Hf3P2 (Pnma), (101) surface by r2SCAN → surface energy σ 1.95 J/m²